Calculated properties

At the transition-state theory on r2SCAN+rVV10 level, the reaction MoCl5 → MoCl5* (between the inhibitors) at a full inhibitor layer of 1-octanethiol (bound by OctSH → C8H17S* + ½ H2; 5.9 per nm²), less one molecule per cell, on clean Mo(110) (10 Pa gas pressure, 1.54 nm² cell) (remark: not checked against measurements; each molecule is taken to wait as the bound ion; from a constrained structure, not a true saddle; the adsorbed precursor is ionized, so this holds only at about one per cell; the inhibitors move aside, over an unknown barrier; the reference layer relaxed to a lower form; the top may be a constrained point on the way into the layer; with estimated vibrations) shows a log10 of net reaction events per site per second at 250 °C, disregarding competing reactions of 1.8, a log10 of net reaction events per site per second at 400 °C, disregarding competing reactions of 2.0 and a log10 of net reaction events per site per second at 550 °C, disregarding competing reactions of 1.5.

At the r2SCAN level, an interstitial Li atom (Li_i) in indium gallium zinc oxide (ZnInGaO4) (space group No. 160) (ordered structure, +1 charge state) shows a Li–O interatomic distance (3 closest O neighbours) of 1.99 Å, a Li–O stretching force constant for the 3 nearest O neighbors of 1.1 eV/Å², a Li–Zn interatomic distance (3 closest Zn neighbours) of 2.40 Å, a Li–Zn stretching force constant for the 3 nearest Zn neighbors of 2.9 eV/Å², a distance from Li to each of its 4th through 6th closest O neighbors of 2.50 Å and a k_stretch(Li–O) for the 4th–6th nearest O of -1.0 eV/Å².

At the rev-vdW-DF2 level, an ordered monolayer of the carboxylic acid C13H26O2 (R-COOH → RCOO* + ½ H2, R = dodecyl) on unfunctionalized TiN(100) (4.48 molecules/nm², 2 per cell) (remark: this kind of calculation missed its lab check; such tilts were far too large) shows an average inclination of the tails to the substrate normal of 37 °.

According to r2SCAN+rVV10, wurtzite AlN with 16.7% Zn and 16.7% Hf on the cation sublattice ((0001) thin film under 0% biaxial strain, one quasirandom Al32Zn8Hf8N48 supercell) (remark: not checked against measurements) has an ε_⊥(0) relative to c at fixed strain of 9.48 and a static dielectric constant along c at fixed strain of 12.91.

At the r2SCAN + harmonic transition-state theory level, missing O atom near the interface of a SiO2 film on Si(001) (5.9 Å into the amorphous SiO2 from interface 1, total charge 0, reaction: Si-Si + HF → Si-F + H-Si) (remark: one path at one site in one model; only H's modes are counted; no tunnelling; not checked against measurements) shows a hydrogen-to-deuterium isotope effect on the forward reaction rate at 125 °C of 3.2, a hydrogen-to-deuterium isotope effect on the forward reaction rate at 400 °C of 2.1, a hydrogen-to-deuterium isotope effect on the backward reaction rate at 125 °C of 2.4 and a hydrogen-to-deuterium isotope effect on the backward reaction rate at 400 °C of 1.8.

According to LAK on r2SCAN geometries, an H atom (neighbours Zn at 1.54 Å (which has 3 O), In at 2.20 Å (5 O); nearest O at 2.34 and 2.42 Å) at an O vacancy holding one H (charge -1; as H on metal; the missing O was bonded to 1 In, 2 Ga and 1 Zn; nearest metals Ga at 1.3 Å, In at 1.7 Å, Zn at 2.7 Å, Ga at 3.1 Å and Zn at 3.3 Å) in amorphous In-Ga-Zn-O (In:Ga:Zn = 2:1:3) (remark: such values missed their lab check, which had only other elements; a learned potential made the glass; metals trap two of the electrons, and in HSE06 such forms are almost never as stable as charge +1) has a nuclear quadrupole coupling constant C_Q of ²H of 0.070 MHz and an EFG asymmetry parameter η of 0.24.

According to ωB97M-V//ωB97X-D3(BJ), the Sn(OH)2 + Cl⁻ channel of DEA to gaseous SnCl(OH)2 (remark: not checked against measurements) has a thermochemical threshold at 0 K of -1.77 eV.

According to RPBE+D4, diffusion of the Si vacancy in bulk Pnma NiSi (remark: the same calculation in r2SCAN missed its lab check; its dispersion energy is unsure) has a migration energy of 0.95 eV.

At the ωB97X-D3(BJ) level, gas-phase ligand exchange between TaF5 and SiCl4 to form TaClF4 and SiCl3F shows an internuclear separation of the reacting Ta–F bond in the first reactant of 1.85 Å, a MBO of the reacting Ta–F bond in reactant 1 of 1.07, a Hirshfeld charge of Ta in the first reactant of 1.04 e, a length of the silicon–chlorine bond that reacts in the second reactant of 2.02 Å, a Mayer bond index for the Si-Cl bond that reacts in the second reactant of 1.25 and a Hirshfeld partial charge on the Si atom of the second reactant of 0.34 e.

At the DD-PBE0 on HSE06 geometries level, Ga-site Ni (Ni_Ga) in β-gallium(III) oxide (space group No. 12) (charge 0, spin 1/2, on the Ga site with 6 O at a mean 2.00 Å, about C1 symmetry, nucleus: O with 2 Ga at 1.85 to 1.96 Å and 1 Ni at 1.91 Å, 1.91 Å from the atom with the most spin) shows an isotropic hyperfine interaction with the oxygen-17 nucleus of -15.0 MHz, an anisotropic part b of the ¹⁷O hyperfine interaction (A∥ = a_iso + 2b) of 1.64 MHz, an oxygen-17 quadrupole coupling constant (QCC) of 6.77 MHz and a site spin magnetisation (Voronoi-cell integration) of -0.017 electrons.

At the r2SCAN + T-matrix and Boltzmann transport level, Mg-site Pt (Pt_Mg) in magnesium oxide (MgO) (neutral defect with 2 unpaired electrons, concentration 1 × 10²⁰ cm⁻³) (remark: this method missed its lab check; leaves out scattering by the defect's spin or reorientation) shows an average phonon-defect scattering rate at 2 THz due to the mass difference only of 12 ns⁻¹, an average phonon-defect scattering rate at 3 THz due to the mass difference only of 530 ns⁻¹, an average phonon-defect scattering rate at 4 THz due to the mass difference only of 180 ns⁻¹, an average phonon-defect scattering rate at 6 THz due to the mass difference only of 46 ns⁻¹, an average phonon-defect scattering rate at 8 THz due to the mass difference only of 27 ns⁻¹ and an average phonon-defect scattering rate at 12 THz due to the mass difference only of 22 ns⁻¹.

At the detailed balance with unit sticking on optB88-vdW//rev-vdW-DF2 level, adsorbed SiH2I2 on Si-terminated Mo3Si(110) (remark: the same calculation in rev-vdW-DF2 missed its lab check on binding energies; some starts fell apart, so it may be short-lived) shows a base-10 logarithm of the desorption rate constant in s⁻¹ at 200 °C of -0.8, a base-10 logarithm of the desorption rate constant in s⁻¹ at 300 °C of 2.4 and a base-10 logarithm of the desorption rate constant in s⁻¹ at 400 °C of 4.5.

At the LDA level, perovskite SrHfO3 with 6 Ba for Sr in 8 formula units (one quasi-random cell, stress-free, space group Pmma, pseudocubic axes a ≤ b ≤ c) (remark: not checked against measurements; its symmetry isn't settled) shows a lattice parameter along the a axis of 4.093 Å, a lattice parameter b of 4.094 Å, a lattice parameter c of 4.130 Å, a volume per formula unit of 69.20 Å³ and an average cation–anion–cation bond angle between linked octahedra of 168.7 °.

According to PBEsol on HSE06 geometries, an Al vacancy (V_Al) in aluminum nitride (AlN) (charge state -1, S = 1, approximately Cs symmetry) has a spin population summed over all Al atoms of 0.04 electrons and a spin population summed over all N atoms of 1.96 electrons.

At the r2SCAN level, the Si-H pair (Si_Hf–H_i) in m-hafnia (charge -1, C1 symmetry, atom: the defect's H, with 1 Si as neighbours) shows a largest eigenvalue of the on-site force-constant matrix (all other atoms held fixed) of 26.9 eV/Å², a self-force constant along the middle principal axis with the rest of the lattice frozen of 3.20 eV/Å², an on-site force constant along the softest direction (all other atoms fixed) of 2.93 eV/Å² and a harmonic ZPE(H) − ZPE(D) of 81 meV.

At the transition-state theory on optB88-vdW//r2SCAN+rVV10 level, the reaction N-H* + Si2Cl6 → N-Si(SiCl3)Cl2* + HCl on NH2/NH-terminated amorphous Si3N4 (4.3 NH2/nm², 4.3 NH/nm²) (10 Pa gas pressure, 1.16 nm² cell) (remark: not checked against measurements; its edge-sharing tetrahedra may be unusually reactive; one patch of a glass that a learned potential made; the adsorbed by-product has given its proton to another atom; the slab has a lower form) shows a −k_B d ln k_des/d(1/T) of the gaseous product at 250 °C of 0.67 eV and a lg(k_des/s⁻¹) for gaseous product desorption, T = 250 °C of 10.0.

According to unimolecular rate theory on ωB97M(2)//PBE0-D3(BJ), gaseous TaCp(CO)4 (10 Pa in 100 Pa of N2) (remark: the same calculation in ωB97M-V missed its lab check on main-group rates; the fastest channel needs a change of spin, so may be far slower; a ground state's spin is unsure) has a log10 of an upper bound on the summed rates of all one-step unimolecular decomposition channels in s⁻¹ at 100 °C of -10.9, a log10 of an upper bound on the summed rates of all one-step unimolecular decomposition channels in s⁻¹ at 200 °C of -4.6, a log10 of an upper bound on the summed rates of all one-step unimolecular decomposition channels in s⁻¹ at 300 °C of -0.6, a log10 of an upper bound on the summed rates of all one-step unimolecular decomposition channels in s⁻¹ at 400 °C of 2.2 and a conservative (lower-bound) decomposition temperature, total one-step unimolecular rate of 0.01 s⁻¹ of 260 °C.

At the r2SCAN+rVV10 level, a free-standing (-111) film of 5 cation layers cut from monoclinic (P21/c) ZrO2 (with 4 H2O taken up on each face per 44 Å² cell) (remark: not checked against measurements) shows a mean bond length of surface oxygen with 3 cation neighbours of 2.13 Å, a mean Bader charge of 3-coordinate oxygen at the surface of -1.32 e, a mean bond length of surface oxygen with 4 cation neighbours of 2.20 Å, a mean Bader charge of 4-coordinate oxygen at the surface of -1.36 e, a mean surface M–(μ_1-OH) distance of 2.17 Å and a mean Bader charge of surface μ_1-OH of -0.69 e.

According to PBEsol on HSE06 geometries, the vacancy-H pair (V_Ga–H_i) in gallium nitride (GaN) (charge -1, spin 1/2, about C1 symmetry, nucleus: Ga with 4 N at 1.94 to 1.95 Å, 4.74 Å from the atom with the most spin) has a ⁶⁹Ga nuclear quadrupole coupling eQV_zz/h of 2.40 MHz and a site spin magnetisation (Voronoi-cell integration) of 0.003 electrons.

According to harmonic transition-state theory on r2SCAN+rVV10//rev-vdW-DF2, the dissociation step AlH(N(CH3)3)(ad) → AlH(ad) + N(CH3)3(ad) on the Pt(111) slab (remark: the same calculation in rev-vdW-DF2 missed its lab check on barriers; a pose with a barely broken bond is lower) has a log10(k_f/s⁻¹) at 200 °C of 5.1, a log10(k_f/s⁻¹) at 300 °C of 6.5 and a log10(k_f/s⁻¹) at 400 °C of 7.5.

At the r2SCAN level, the O-O pair (O_i–O_i) in α-aluminum oxide (charge 0, C2 symmetry, local vibrational mode: the 4th highest of 4 found about its light atoms, mostly of atoms other than the defect's O and O) (remark: the structure may be metastable in r2SCAN; may lie within the host's longitudinal optical band) shows an E_kin(atom)/E_kin(mode) for O at 1.37 Å from the defect O (larger ratio of 2 such atoms) of 0.23, an E_kin(atom)/E_kin(mode) for O at 1.37 Å from the defect O (smaller ratio of 2 such atoms) of 0.23, a fraction of the mode's kinetic energy on a nearby Al atom (larger contribution of 2 such atoms) of 0.12, a fractional contribution of a nearby aluminum atom to the kinetic energy of the mode (lesser of 2 such contributions) of 0.11, a mode kinetic energy fraction on one of the two defect O atoms of 0.03 and a fractional contribution to the mode's kinetic energy from the defect's other oxygen atom of 0.02.

According to RPBE//r2SCAN+rVV10, the reaction Br(g) → Br(surface) on Br-adsorbed RuAl(110) (θ = 8.0 Br/nm², initially adsorbate-free surface) (1.00 nm² slab cell) (remark: r2SCAN+rVV10 missed its lab check; r2SCAN+rVV10's magnetism here may be an artefact) has a mean differential reaction energy over the range from zero to this coverage of -2.53 eV.

At the harmonic transition-state theory on rev-vdW-DF2 level, the dissociation of SiCl2N(C(CH3)(NCH(CH3)2))(CH(CH3)2)* into iPr-amd* and SiCl2* on Si-terminated NiSi2(111) (iPr-amd: N,N'-diisopropylacetamidinate) (remark: this method missed its lab check on barriers) shows a log10(k_f/s⁻¹) at 200 °C of 3.8, a log10(k_f/s⁻¹) at 300 °C of 5.4, a log10(k_f/s⁻¹) at 400 °C of 6.5 and a log10 k_b (s⁻¹ per site, unit coverages) at 300 °C of 3.9.

According to PBEsol, Rh self-diffusion along the coincidence interface of Rh(111) with β-Si3N4(0001) (matched at 25:3 surface cells, rotated by 30°, Si3N4 strained by 2% and 2%) (remark: the same calculation in r2SCAN missed its lab check; an idealized interface) has a formation energy of a Rh vacancy, E_f^vac of 0.74 eV and a Rh self-interstitial atom formation energy of 1.31 eV.

According to ωB97M(2)//PBE0-D3(BJ), the gas-phase reaction Co(MeCp)2 + HF → Co(MeCp)F + MeCpH (remark: not checked against measurements; the saddle lies below the separated products; far from the other functionals; a ground state's spin is unsure; the products need a change of spin; the barrier from the reactants' complex may be much higher) has a Δ‡H (one step, 298 K, from separated reactants) of 142.2 kJ/mol.

According to HSE06 ΔSCF on r2SCAN+rVV10 geometries, an O atom (in a molecule with no bond to the surface; bonded to H and C; donating an H bond to O) of intact adsorbed CF3COOH on amorphous SiO2 with 4.1 Si-CH3 per nm² (coverage 0.69 per nm²) (remark: not checked against measurements; one small patch, and a learned potential made the glass) has an O 1s core-level shift with respect to the O atom bound to H and C in gaseous CF3COOH of -2.14 eV.

According to r2SCAN, GaAs (F-43m) with a substitutional magnesium concentration of 1.4×10²¹ cm⁻³ (6.25% of the gallium sublattice) (periodically doped with neutral impurities, r2SCAN cell parameters from before doping) (remark: not checked against measurements) has a calculated energy gap change attributable purely to doping-induced lattice strain of -0.075 eV.

According to r2SCAN+rVV10//rev-vdW-DF2, the sublimation of crystalline Ni2(C5H5)2(CO)2 as intact molecules (molecular crystal, P-1, Z = 4 (primitive cell), ordered model of the disordered structure) (remark: the same calculation in rev-vdW-DF2 missed its lab check on differences between like compounds) has a static sublimation energy without vibrational contributions of 115.3 kJ/mol and a ΔH_sub(298 K) estimated as ΔE_static − 2RT of 110.4 kJ/mol.

According to optB88-vdW//r2SCAN+rVV10, the reaction Ru(dmpd)2 → C14H21Ru* + H* (by C-H scission; Ru(dmpd)2 = bis(2,4-dimethylpentadienyl)ruthenium) on clean Ru(0001) (in-plane cell area 1.01 nm²) (remark: r2SCAN+rVV10 missed its lab check on barriers; crowded by its periodic images; the adsorbed molecule has a nearly broken bond) has an activation energy E_a referenced to the adsorbed state of 0.10 eV.

According to ωB97X-D3(BJ), the gas-phase abstraction IrF6 + SiCl3 → IrF5 + SiCl3F has an internuclear separation of the reacting Ir–F bond in the first reactant of 1.83 Å, a MBO of the reacting Ir–F bond in reactant 1 of 0.96 and a Hirshfeld charge of Ir in the first reactant of 0.87 e.

At the HISS level, interstitial H near the interface of Si3N4 on the polar faces of GaN (5.4 Å into the GaN from interface 2, the N face, (000-1), of GaN against Si3N4, bonded to 1 Ga + 1 N at charge +1, bonded to 3 Ga at charge -1) (remark: one site in one model; the H stays a proton, with its electrons on the stack's own atoms; the same calculation in HSE06 missed its lab check) shows an effective Hubbard correlation energy U of the defect at charge 0 of -1.71 eV.

At the r2SCAN-D4//ωB97X-D3(BJ) level, the gas-phase dissociation ZrHF2 → ZrHF + F (remark: not checked against measurements) shows a bond dissociation energy (BDE) at 0 K of 6.89 eV.